Calculated properties

In2LiAgTe4 [#1]; HSE06 (remark: doubtful: it includes the strain energy of another functional's geometry); energy relative to the I-4 ordering 39.82 meV atom⁻¹
MgZn2HgSe4 [Fmm2]; HSE03 (remark: doubtful: it includes the strain energy of another functional's geometry); energy relative to the I-4 ordering 5.495 meV atom⁻¹
Ag2SbGaSe4 [Aem2]; HSE06 (remark: doubtful: it includes the strain energy of another functional's geometry); energy relative to the I-4 ordering 26.98 meV atom⁻¹
SnZnBeGeP4 [#39]; vdW-DF2 (remark: doubtful: it includes the strain energy of another functional's geometry); energy relative to the I-4 ordering 26.98 meV atom⁻¹
Al2MgSe4 [#121]; HSE06; energy relative to the I-4 ordering 18.84 meV atom⁻¹
AgLiWO4 [C2], C2 order; PBEsol; energy relative to the I-4 ordering 258.4 meV atom⁻¹
SnZnCuAgSe4 [#1]; HSE06; energy relative to the I-4 ordering -4.882 meV atom⁻¹
Mg4SeSTe2 [#40]; LDA (remark: doubtful: it includes the strain energy of another functional's geometry); energy relative to the I-4 ordering 19.91 meV atom⁻¹
NaBaAgHfS4 [P-421m]; optB88-vdW (remark: doubtful: it includes the strain energy of another functional's geometry); energy relative to the I-4 ordering 5.030 meV atom⁻¹
SnCd2SiAs4 [#40]; SCAN (remark: doubtful: it includes the strain energy of another functional's geometry); energy relative to the I-4 ordering 37.97 meV atom⁻¹
BiAgNa2S4 [#85], P-4-ordered, unlike-pair fraction 33%; GAM (remark: doubtful: it includes the strain energy of another functional's geometry); energy relative to the I-4 ordering 125.0 meV atom⁻¹
Zn4SeSTe2 [Aem2]; r²SCAN; energy relative to the I-4 ordering 1.070 meV atom⁻¹
SnAlAuSe4 [#1]; r²SCAN (remark: doubtful: it includes the strain energy of another functional's geometry); energy relative to the I-4 ordering 48.40 meV atom⁻¹
HgZnSn2Sb4 [Fmm2]; PBEsol; energy relative to the I-4 ordering 3.661 meV atom⁻¹
MgY2Se4 [Aem2]; PBEsol; energy relative to the I-4 ordering 9.397 meV atom⁻¹
CdMgGe2As4 [#1]; r2SCAN+D3(BJ) (remark: doubtful: it includes the strain energy of another functional's geometry); energy relative to the I-4 ordering 0.368 meV atom⁻¹
GaInLiNaS4 [#5]; PBEsol; energy relative to the I-4 ordering 41.25 meV atom⁻¹
HgMgSi2As4 [#39]; PBEsol; energy relative to the I-4 ordering 36.78 meV atom⁻¹
LiCuAlGaSe4 [Aem2]; PBEsol+D3(BJ) (remark: doubtful: it includes the strain energy of another functional's geometry); energy relative to the I-4 ordering -0.491 meV atom⁻¹
SnGe2C4Si [Aem2]; PBEsol+D3 (remark: doubtful: it includes the strain energy of another functional's geometry); energy relative to the I-4 ordering 5.409 meV atom⁻¹
Li2TlGaSe4 [Ama2]; LDA (remark: doubtful: it includes the strain energy of another functional's geometry); energy relative to the I-4 ordering 30.13 meV atom⁻¹
Ag3InAl2Se6 [I-42d]; HSEsol (remark: doubtful: it includes the strain energy of another functional's geometry); energy relative to the I-4 ordering 0.791 meV atom⁻¹
In2AgLiSe4 [#42]; PBEsol; energy relative to the I-4 ordering 6.920 meV atom⁻¹
GaHg2CuS4 [#40]; HSE06 (remark: doubtful: it includes the strain energy of another functional's geometry); energy relative to the I-4 ordering 11.63 meV atom⁻¹